Calculated properties

Crystal	Case	Method	Remark	Si-Si distance in the transition state (breaking bond) [Å]	Magnitude of the transition state's imaginary frequency (rigid slab) [cm-1]	Net Bader charge on the adsorbate in the transition state [e]	Zero-point correction to the forward barrier [eV]
reaction Si2Cl6* → 2 SiCl3* on Si-terminated IrSi(011) (axes b < a < c) precovered with 2.5 CH2CHCH2 per nm²	1.57 nm² cell	rev-vdW-DF2	the barrier may be too high, as the path starts above the reactants' lowest state; the barrier may be too low, as DFT didn't follow the whole path	3.51	34	-1.16	-0.10
Si2Cl6* → 2 SiCl3* over F-covered, Si-terminated TaSi2(10-12) at an F density of 15.7 nm⁻²	1.53 nm² cell	rev-vdW-DF2	the layer has a lower arrangement that the search missed; the barrier may be far too high, as the path may not begin at the reactant's lowest pose; the surface itself rearranges; counts from the reactant's rearranged layer; the top may be too high, as its layer is in a higher form than the reactant's; the search may have missed a lower arrangement of the layer; may include a further rebuilding of the surface; further bonds break past the saddle	3.03	82	-0.41	-0.05
the reaction Si2Cl6* → 2 SiCl3* on Si-terminated tetragonal MoSi2(112) precovered with 4.8 I per nm²	1.24 nm² cell	rev-vdW-DF2	the barrier may be too high, as the path starts above the reactants' lowest state; the surface itself rearranges; the layer rearranges into a higher form than its reference, and a lower one may exist	2.85	73	-0.81	-0.04
reaction Si2H6* → 2 SiH3* on Ni/Si-terminated NiSi(111) precovered with 0.6 iPr-dad per nm²	1.54 nm² cell, iPr-dad: 1,4-diisopropyl-1,4-diazabutadiene	rev-vdW-DF2	-	2.68	148	-0.15	-0.05
dissociation step *SiH3SiH → *SiH3 + *SiH on the (0001) facet of Ti5Si3 terminated by both Si and Ti	-	rev-vdW-DF2	the program warned about an electronic state; an earlier saddle may be higher	2.90	40	-0.92	-0.03
surface step Si3H8* → SiH3SiH2* + SiH3* on Si-terminated tetragonal WSi2(112) with a preadsorbed Br coverage of 6.4 nm⁻²	1.24 nm² cell	rev-vdW-DF2	the layer has a lower arrangement that the search missed; the surface itself rearranges; the layer rearranges into a higher form than its reference, and a lower one may exist; DFT didn't follow the whole path	2.65	125	0.25	0.02